At the DFT-r2SCAN level, TaVSn in Imma (on the lattice of TaVGa) shows a lowest optical phonon at the zone centre (negative if imaginary) of 54.33 cm⁻¹.
According to TM, In2GaAlP4 in P3m1 has a volume of 23 Å³/atom.
At the DFT-HSE06 level, RhB in I4_1md, no. 109 shows a calculated band gap of 0.0 eV.
According to DFT-r2SCAN, Al5GaAs6 in P3m1, no. 156 has a density of 3.959 g/cm³, a mean distance to the nearest neighbour of 2.457 Å, a lattice constant a of 4.014 Å, a lattice constant c of 19.66 Å and a mean distance from the As site to its 4 nearest neighbours of 2.458 Å.
According to DFT-PBEsol, NaCd2GaSe2S2 in Fmm2 has a static dielectric constant of 9.
According to r2SCAN+D3(BJ), Sb2SSeTe in P21/m (+2% biaxial strain in the (010) plane) has a volume of 30 Å³/atom.
At the PET-OMat-S+D3(BJ) (machine-learned potential) level, AgBS2 in C2/c shows a formation energy of -0.3 eV/atom.
At the MS-PBEl level, CoRhBaP2 in I-4m2, no. 119 shows a calculated band gap of 0.0 eV.